Tl3TcBr7 (Cm)
functional: r2SCAN+rVV10 shifted to the HSE06 gap
refractive index at 589 nm nearly normal to the bc plane: 2.59
b-axis refractive index at 589 nm: 2.93
refractive index at 589 nm at 6° to the c axis: 3.12

SnPbMg₂K₄ (Amm2, orthorhombic)
functional: r2SCAN shifted to the HSE06 gap + SOC
index of refraction for a-polarized light (589 nm): 3.24
b-axis refractive index at 589 nm: 2.12
n (E ∥ c, λ = 589 nm): 2.91